Calculated properties

* Mo(110) slab with a p(2×1) array of O adatoms in threefold-coordinated hollows (½ monolayer), C atom (in C2H5S; bonded to 3 H and C) of reacted EtSH (split into C2H5S (on Mo) and H (on Mo)), 0.89 nm⁻² coverage: r2SCAN ΔSCF on r2SCAN+rVV10 geometries (remark: not checked against measurements; other products may be lower; the hole is probably overscreened in this small cell) core-level C 1s binding-energy shift (relative to C bonded to 3 H and C in gaseous EtSH, after adding the adsorbate-free surface's work function) -0.85 eV, final-state (screening) part of the C 1s shift (relative to C bonded to 3 H and C in gaseous EtSH, after adding the adsorbate-free surface's work function) -1.72 eV